r2SCAN meta-GGA run on Ca2RuZn6 [P-3m1], (0001) surface, 5.8 Å film finished: mean distance to the closest neighbouring atom = 2.644 Å, geometric slab thickness excluding atomic radii = 3.791 Å, shortest interatomic distance = 2.530 Å
r2SCAN meta-GGA run on In2Ga3As3Sb2 [Cm], (010) face, film thickness 4.2 Å finished: mean distance to the closest neighbouring atom = 2.490 Å, geometric slab thickness excluding atomic radii = 3.125 Å, shortest interatomic distance = 2.389 Å
r2SCAN meta-GGA run on LaBi3 [I4/mmm], (100) face, film thickness 4.7 Å finished: mean distance to the closest neighbouring atom = 3.237 Å, geometric slab thickness excluding atomic radii = 2.979 Å, shortest interatomic distance = 3.203 Å
GGA-PBEsol run on Ta2W, (110)-oriented film, parent-cubic {611} orientation, thickness of about 9 Å, with replacement of the outermost tungsten by molybdenum finished: mean distance to the closest neighbouring atom = 2.641 Å, height difference Δz between the highest and lowest atoms = 8.447 Å, nearest-neighbour separation between a substitutional atom and the host film = 2.536 Å
r2SCAN meta-GGA run on Ti6Ru5Ir [Immm], (001) surface, 12.9 Å film finished: mean distance to the closest neighbouring atom = 2.595 Å, geometric slab thickness excluding atomic radii = 11.00 Å, shortest interatomic distance = 2.486 Å
GGA-PBEsol run on BaTiSe3 [P3m1], (11-20) surface, 4.5 Å film finished: mean distance to the closest neighbouring atom = 2.505 Å, geometric slab thickness excluding atomic radii = 5.018 Å, shortest interatomic distance = 2.285 Å
GGA-PBEsol run on BaSn3, (0001)-oriented film, about 8 Å thick, with gallium in place of the outermost tin finished: mean distance to the closest neighbouring atom = 2.938 Å, height difference Δz between the highest and lowest atoms = 5.390 Å, nearest-neighbour separation between a substitutional atom and the host film = 2.875 Å
HSE06 hybrid DFT run on Sr2MgBi2 [Cmc21], (110) surface, 9.4 Å film finished: mean distance to the closest neighbouring atom = 3.037 Å, geometric slab thickness excluding atomic radii = 8.742 Å, shortest interatomic distance = 2.832 Å
r2SCAN meta-GGA run on Ba2Sr8Mg [C2/m], (110) surface, 18.2 Å film finished: mean distance to the closest neighbouring atom = 3.876 Å, geometric slab thickness excluding atomic radii = 18.86 Å, shortest interatomic distance = 3.582 Å
GGA-PBEsol run on ReFeP, (010)-oriented film, about 8 Å thick, with ruthenium in place of the outermost iron finished: mean distance to the closest neighbouring atom = 2.237 Å, height difference Δz between the highest and lowest atoms = 5.959 Å, nearest-neighbour separation between a substitutional atom and the host film = 2.271 Å
r2SCAN meta-GGA run on MgY2Sc [P4mm], (110) surface, 14.9 Å film finished: mean distance to the closest neighbouring atom = 3.160 Å, geometric slab thickness excluding atomic radii = 12.88 Å, shortest interatomic distance = 2.980 Å
r2SCAN meta-GGA run on V5Al2 [C2/m], (001) face, film thickness 13.2 Å finished: mean distance to the closest neighbouring atom = 2.512 Å, geometric slab thickness excluding atomic radii = 11.73 Å, shortest interatomic distance = 2.390 Å
GGA-PBEsol run on MgRh2Zn2, (100)-oriented film, thickness ≈ 14 Å, indices referred to the ordered cell, Al substituted for the outermost Zn finished: mean distance to the closest neighbouring atom = 2.524 Å, height difference Δz between the highest and lowest atoms = 12.74 Å, nearest-neighbour separation between a substitutional atom and the host film = 2.400 Å
GGA-PBEsol run on Mn2Fe2PdNi3 [P4/mmm], (110) face, film thickness 5.6 Å finished: mean distance to the closest neighbouring atom = 2.441 Å, geometric slab thickness excluding atomic radii = 4.046 Å, shortest interatomic distance = 2.378 Å
r2SCAN meta-GGA run on AuBiAs [P213], (001) face, film thickness 13.1 Å finished: mean distance to the closest neighbouring atom = 2.643 Å, geometric slab thickness excluding atomic radii = 11.46 Å, shortest interatomic distance = 2.534 Å
HSE06 hybrid DFT run on Sr2Zn3As2O2 [I4/mmm], (100) face, film thickness 4.1 Å finished: mean distance to the closest neighbouring atom = 2.286 Å, geometric slab thickness excluding atomic radii = 3.449 Å, shortest interatomic distance = 2.050 Å
r2SCAN meta-GGA run on HfZrN2 [Pmmn], (010) face, film thickness 4.5 Å finished: mean distance to the closest neighbouring atom = 2.186 Å, geometric slab thickness excluding atomic radii = 2.562 Å, shortest interatomic distance = 2.122 Å
r2SCAN meta-GGA run on La2AgCu [Pmn21], (010) face, film thickness 15.0 Å finished: mean distance to the closest neighbouring atom = 2.963 Å, geometric slab thickness excluding atomic radii = 14.00 Å, shortest interatomic distance = 2.828 Å
HSE06 hybrid DFT run on Sc2In3N5 [R3m], (11-20) face, film thickness 5.2 Å finished: mean distance to the closest neighbouring atom = 2.043 Å, geometric slab thickness excluding atomic radii = 3.664 Å, shortest interatomic distance = 1.976 Å
r2SCAN meta-GGA run on MgZr2 [C2/m], (10-11) face, film thickness 13.7 Å finished: mean distance to the closest neighbouring atom = 3.077 Å, geometric slab thickness excluding atomic radii = 11.84 Å, shortest interatomic distance = 2.994 Å
r2SCAN meta-GGA run on CdIn2GeAs4 [I-42m], (100) surface, 6.0 Å film finished: mean distance to the closest neighbouring atom = 2.604 Å, geometric slab thickness excluding atomic radii = 5.651 Å, shortest interatomic distance = 2.478 Å
r2SCAN meta-GGA run on Ca2Rh [I4/mcm], (101) face, film thickness 11.5 Å finished: mean distance to the closest neighbouring atom = 2.836 Å, geometric slab thickness excluding atomic radii = 10.08 Å, shortest interatomic distance = 2.686 Å
GGA-PBEsol run on InGa3N2As2 [P3m1], (11-20) surface, 9.1 Å film finished: mean distance to the closest neighbouring atom = 2.135 Å, geometric slab thickness excluding atomic radii = 8.832 Å, shortest interatomic distance = 1.828 Å
r2SCAN meta-GGA run on Sr2Ir2CuSi3 [Amm2], (010) surface, 6.3 Å film finished: mean distance to the closest neighbouring atom = 2.559 Å, geometric slab thickness excluding atomic radii = 4.671 Å, shortest interatomic distance = 2.333 Å
HSE06 hybrid DFT run on NaBeP [P-6m2], (11-20) face, film thickness 14.6 Å finished: mean distance to the closest neighbouring atom = 2.339 Å, geometric slab thickness excluding atomic radii = 13.34 Å, shortest interatomic distance = 1.944 Å
HSE06 hybrid DFT run on orthorhombic antiperovskite Ba3GeO, (001) face, film thickness 14.9 Å finished: mean distance to the closest neighbouring atom = 2.781 Å, geometric slab thickness excluding atomic radii = 14.09 Å, shortest interatomic distance = 2.498 Å
r2SCAN meta-GGA run on RuFeP4 [P2/m], (110) face, film thickness 12.2 Å finished: mean distance to the closest neighbouring atom = 2.227 Å, geometric slab thickness excluding atomic radii = 10.50 Å, shortest interatomic distance = 2.140 Å
r2SCAN meta-GGA run on Y3Ni2Si2 [Immm], (010) surface, 4.1 Å film finished: mean distance to the closest neighbouring atom = 2.447 Å, geometric slab thickness excluding atomic radii = 2.846 Å, shortest interatomic distance = 2.268 Å
r2SCAN meta-GGA run on Hf2ZnIn [P4/mmm], (110) face, film thickness 6.4 Å finished: mean distance to the closest neighbouring atom = 2.908 Å, geometric slab thickness excluding atomic radii = 4.781 Å, shortest interatomic distance = 2.835 Å
HSE06 hybrid DFT run on Sn4GeTe5 [I4], (100) face, film thickness 9.8 Å finished: mean distance to the closest neighbouring atom = 2.880 Å, geometric slab thickness excluding atomic radii = 8.966 Å, shortest interatomic distance = 2.689 Å
r2SCAN meta-GGA run on Pd6CuZn2 [Fmmm], (100) face, film thickness 6.0 Å finished: mean distance to the closest neighbouring atom = 2.548 Å, geometric slab thickness excluding atomic radii = 4.094 Å, shortest interatomic distance = 2.511 Å
r2SCAN meta-GGA run on MgScRhZn [F-43m], (110) surface, 4.5 Å film finished: mean distance to the closest neighbouring atom = 2.557 Å, geometric slab thickness excluding atomic radii = 2.616 Å, shortest interatomic distance = 2.433 Å